1. W2S3Se (space group P-3m1), P-3m1 order with 20% unlike pairs: PET-MAD-S 1.6 (machine-learned potential) (remark: doubtful: it includes the strain energy of another functional's geometry) energy relative to the ordered P3m1 structure -0.678 meV per atom
2. MoSSe (space group No. 187), P-6m2-ordered, unlike-pair fraction 30%: PBE+D3(BJ) energy relative to the ordered P3m1 structure 1.188 meV per atom
3. AgCl2Na (space group No. 166): DFT-PBEsol (remark: doubtful: it includes the strain energy of another functional's geometry) energy relative to the ordered P3m1 structure 2.610 meV per atom